First-principles data

| crystal | symmetry | case | method | remark | γ$_{surf}$ [J/m2] |
|---|---|---|---|---|---|
| Er$_{5}$As$_{4}$Se | Immm | (105) surface plane | r2SCAN+rVV10 | - | 0.93 |
| CaSiO$_{3}$ (calcium metasilicate) | C2/c | (010) surface plane | r²SCAN | perhaps lowered by a distortion | 0.88 |
| K$_{2}$CuCl$_{5}$ | I4mm | (101) surface plane | r2SCAN+rVV10 | - | 0.21 |
| Zr$_{3}$Cd$_{4}$ | I4/mmm | (001) surface plane | r²SCAN | - | 0.93 |
| Ba$_{3}$SnN | P6$_{3}$/mmc | (11$\bar{2}$0) surface plane | r²SCAN | - | 0.49 |
| Zr$_{5}$N$_{2}$ | C2/c | (21$\bar{1}$) surface plane | GGA-PBEsol | - | 2.13 |
| cubic perovskite CsCdF3 | Pm-3m | (310) surface | r²SCAN | - | 0.53 |
| Rb6PdGe2 | R-3m | (10-11) surface | r²SCAN | perhaps lowered by a distortion | 0.16 |
| CrAu4 | I4/m | (121) surface | r²SCAN | - | 1.02 |
| Hg8Zn3FeTe12 | P1 | (110) surface | r2SCAN+rVV10 | may be polar | 0.39 |
| LiDySe$_{2}$ | R$\bar{3}$m | (10$\bar{1}$7) surface plane | r2SCAN+rVV10 | - | 0.58 |
| Ce5Zr3O16 | C222 | (110) surface | r²SCAN | - | 1.28 |
| Ag$_{2}$CdSiTe$_{2}$Se$_{2}$ | C2 | (101) surface plane | r2SCAN+rVV10 | - | 0.41 |
| HfSn6Te8 | R-3 | (10-14) surface | r2SCAN+rVV10 | - | 0.26 |
| SrAg$_{2}$Au | I4/mmm | (114) surface plane | GGA-PBEsol | perhaps lowered by a distortion | 0.47 |
| Co7Ir3 | Amm2 | (115) surface | r²SCAN | - | 2.18 |
| RuB$_{2}$ (ruthenium diboride) | Pmmn | (110) surface plane | RPBE | - | 1.87 |
| Ca$_{3}$Ir$_{4}$Ge$_{4}$ | I$\bar{4}$3m | (321) surface plane | r²SCAN | - | 1.38 |
| Nb$_{3}$Zn$_{3}$C | Fd$\bar{3}$m | (111) surface plane | r²SCAN | - | 2.25 |
| beta-tetraphosphorus pentasulfide | - | (021) surface plane | r2SCAN+rVV10 | - | 0.17 |
| Cu2InBSe4 | I-42m | (001) surface | r²SCAN | - | 0.40 |
| AgUF$_{6}$ | P4$_{2}$/mcm | (110) surface plane | r2SCAN+rVV10 | - | 0.30 |
| Li$_{4}$Sn$_{3}$S$_{8}$ | R$\bar{3}$m | (0001) surface plane | r²SCAN | - | 0.29 |
| MgZr2In3 | Cmmm | (010) surface | r²SCAN | - | 1.19 |